DFT results

PET-OMAD-S (machine-learned potential) predicts that PtIr₂ [P3̄m1] has a shear modulus (VRH average) of 170.2 GPa, an E_Hill of 433.3 GPa, a c11 of 579.4 GPa, a c12 of 208.4 GPa, a c13 of 176.9 GPa and a c33 of 580.5 GPa.